Simulation summary

Q: What does r²SCAN give for Mg₁₄ZrGa (space group Amm2, No. 38)?
A: The average volume per atom is 22 Å³/atom.

Task: estimate the r²SCAN+U result for MgCoFe₂Ti₃(PO₄)₆ (space group P1, No. 1).
Answer: electric field gradient Vzz at Mg -1.35 ×10²¹ V/m², Mg-site field-gradient asymmetry parameter 0.55, magnitude of CQ(Mg) 6.49 MHz, frequency of the uppermost Mg NQR line 1.85 MHz, electric field gradient Vzz at Co 8.65 ×10²¹ V/m² and Co-site field-gradient asymmetry parameter 0.70